compound, symmetry, system, method, remark, surface energy [J/m2], experimental value
GaAl2, I4/mmm, "(001) surface, 11.7 Å film", revPBE, doubtful: it includes the strain energy of another functional's geometry, 0.8, -
NiAs-type CrSb(11-20), -, slab thickness = 5.9 Å, PBE, doubtful: it includes the strain energy of another functional's geometry, 1.1, -
Al1 As2 Ga1(010), Cm, slab thickness = 10.1 Å, PET-OMat-S (machine-learned potential), -, 0.6, -
Al1 N4 Sc1 Y2(11-20), R3m, slab thickness = 8.2 Å, PBE, -, 1.9, -
Br1 Rb1(110), Pm-3m, slab thickness = 5.6 Å, LDA, -, 0.2, -
C1 Ge1 Si6(11-20), P3m1, slab thickness = 5.5 Å, PET-MAD-S 1.6 (machine-learned potential), -, 1.0, -
As3 Ga1 In2(100), I-4m2, slab thickness = 4.2 Å, PBEsol, -, 0.5, -
In1 N3 Sc2(001), Immm, slab thickness = 4.8 Å, PET-MAD-S 1.6 (machine-learned potential), -, 3.3, -
Mg1 O3 Si1(100), C2/m, slab thickness = 20.8 Å, rigid-ion Morse (force field), -, 1.2, -
Se1 Ti1(100), Pnma, slab thickness = 6.4 Å, PBEsol, -, 1.4, -
2H-AlN(11-20), -, slab thickness = 7.8 Å, revPBE, doubtful: it includes the strain energy of another functional's geometry, 2.1, -
Co2 Ge2 La1(101), I4/mmm, slab thickness = 11.4 Å, revPBE, -, 1.4, -
ScB12, Fm-3m, "(001) surface, 7.4 Å film", PBEsol, -, 4.1, -
Re1 Si4 Ta1(100), C2/m, slab thickness = 4.0 Å, PBE, -, 2.1, -
Al1 P1 S4(100), I-4, slab thickness = 8.3 Å, LDA, doubtful: it includes the strain energy of another functional's geometry, 0.5, -
Mg2CdZnO4, R3m, "(11-20) surface, 7.8 Å film", PBE, -, 1.3, -
C3 Nb4 Ta2(110), C2/m, slab thickness = 8.9 Å, PET-OMAD-S (machine-learned potential), -, 3.0, -
GaSb, P4/mmm, "(110) surface, 5.8 Å film", PBEsol+D3(BJ), doubtful: it includes the strain energy of another functional's geometry, 0.7, -
Br2 Cs1 K1(11-20), P-3m1, slab thickness = 4.7 Å, PBEsol, -, 0.2, -
C1 N5 Ta6(010), Amm2, slab thickness = 13.7 Å, RPBE, doubtful: it includes the strain energy of another functional's geometry, 3.1, -
O4 Si1 Sn1(010), Cmmm, slab thickness = 13.0 Å, PBEsol, doubtful: it includes the strain energy of another functional's geometry, 1.2, -
Hf1 Si2 Ti1(100), Pmn2_1, slab thickness = 7.4 Å, rSCAN, doubtful: it includes the strain energy of another functional's geometry, 2.0, -
Bi1 Ta1 Te4(100), Pmn2_1, slab thickness = 5.8 Å, PBEsol, -, 0.4, -
RuNiAl2, P4/mmm, "(110) surface, 8.4 Å film", PBE, doubtful: it includes the strain energy of another functional's geometry, 1.9, -
dhcp Co, P63/mmc, "(0001) surface, 6.0 Å film", PET-OMat-S (machine-learned potential), -, 2.1, "Co (Fm-3m): mean surface energy 2.282 J/m² (high temperature, near melting point)"
zinc-blende GaAs(110), -, slab thickness = 14.1 Å, Tersoff (force field), -, 0.9, "surface energy 0.87 J/m² ((110) face, fracture energy, fracture experiments)"
Au1 Cu1 Sn2(11-20), P312, slab thickness = 7.3 Å, PET-OMAD-S (machine-learned potential), -, 0.7, -
Al2PSb, P3m1, "(11-20) surface, 6.1 Å film", PBEsol, -, 0.6, -
CaBrCl, P2/m, "(110) surface, 14.2 Å film", r²SCAN, -, 0.3, -
BaZnO2, P3121, "(10-10) surface, 17.0 Å film", vdW-DF-C09, doubtful: it includes the strain energy of another functional's geometry, 1.3, -
SnSi2N4, P21/m, "(010) surface, 4.6 Å film", PET-OMAD-S (machine-learned potential), -, 2.2, -
HfPtSi, Pnma, "(001) surface, 18.7 Å film", r2SCAN+D3(BJ)-ATM, doubtful: it includes the strain energy of another functional's geometry, 2.7, -